First-principles data

- W₂Ir₅Pt (Amm2): r2SCAN meta-GGA unit cell dimension a 4.415 Å, b lattice parameter 5.536 Å, cell length c 9.540 Å
- CsZn4P3 (P4/mmm), K substituting for Cs, 1 in 4: r2SCAN meta-GGA unit cell dimension a 4.049 Å, cell length c 10.31 Å, average bond length at the dopant site (20 nearest neighbors) 3.927 Å, relative variation of the volume per atom -1.443 %
- rock-salt lead telluride, point defect Pt_Pb, 1-in-16 replacement: r2SCAN meta-GGA unit cell dimension a 6.479 Å, average bond length at the dopant site (6 nearest neighbors) 2.868 Å, relative variation of the volume per atom -2.599 %
- SnGeS2Se2 (P3m1): r2SCAN+D3(BJ) unit cell dimension a 3.626 Å, cell length c 12.09 Å
- Cr₃Mn₃O₈ (C2/m), point defect W_Cr (site 1 of 2), 1-in-6 replacement: r2SCAN meta-GGA (remark: not the ground state) unit cell dimension a 10.33 Å, b lattice parameter 6.044 Å, cell length c 6.072 Å, average bond length at the dopant site (6 nearest neighbors) 2.061 Å, relative variation of the volume per atom 1.450 %
- CsAgPSe₃ (P2₁/c), point defect Ge_P, 1-in-4 replacement: r2SCAN meta-GGA unit cell dimension a 6.893 Å, b lattice parameter 12.67 Å, cell length c 10.44 Å, average bond length at the dopant site (4 nearest neighbors) 2.348 Å, relative variation of the volume per atom 1.001 %
- Hf₂PtS₆ (P-3m1): r2SCAN+D3(BJ) unit cell dimension a 3.597 Å, cell length c 16.96 Å
- TaNb₄ (I4/m): r2SCAN meta-GGA unit cell dimension a 7.393 Å, cell length c 3.297 Å
- B₅N₄P (I-4): HSE06 hybrid DFT unit cell dimension a 6.019 Å, cell length c 3.806 Å, mass density 3.398 g cm⁻³, nearest-neighbor distance averaged over all atoms 1.612 Å, min. internuclear distance 1.584 Å
- WRhPtNi (I-4m2): r2SCAN meta-GGA unit cell dimension a 3.808 Å, cell length c 7.556 Å
- Ta₂NbW₂Mo₄ (C2/m): r2SCAN meta-GGA unit cell dimension a 13.66 Å, b lattice parameter 3.196 Å, cell length c 7.144 Å, mass density 13.55 g cm⁻³, nearest-neighbor distance averaged over all atoms 2.733 Å, angle between the a and c axes of the conventional cell 108.5 deg
- InB5P3As3 (Cm): r2SCAN meta-GGA unit cell dimension a 11.38 Å, b lattice parameter 3.369 Å, cell length c 10.05 Å
- B₄NP₂As (Cm), point defect Si_B (next to 3 As and 1 P), 1-in-16 replacement: r2SCAN meta-GGA unit cell dimension a 5.840 Å, b lattice parameter 3.042 Å, cell length c 10.73 Å, average bond length at the dopant site (4 nearest neighbors) 2.176 Å, relative variation of the volume per atom 3.708 %
- Li2MgTiO4 (I-4m2): r2SCAN meta-GGA unit cell dimension a 4.033 Å, cell length c 8.718 Å
- Ti₂CoNiSi₂ (Pmc2₁): r2SCAN meta-GGA unit cell dimension a 3.646 Å, b lattice parameter 6.916 Å, cell length c 6.122 Å, mass density 5.799 g cm⁻³, nearest-neighbor distance averaged over all atoms 2.378 Å, min. internuclear distance 2.258 Å
- Ti₃Ag (P4/nmm), point defect Cd_Ag, 1-in-8 replacement: r2SCAN meta-GGA unit cell dimension a 2.906 Å, cell length c 16.42 Å, average bond length at the dopant site (12 nearest neighbors) 2.936 Å, relative variation of the volume per atom 0.535 %